tetragonal zirconium germanate (ZrGeO4) (space group I41/amd, #141) by PBEsol -> relative permittivity ε_r (electronic contribution, averaged over directions) 4.541, static refractive index n(0) averaged over directions 2.131, refractive index difference n_e − n_o 0.112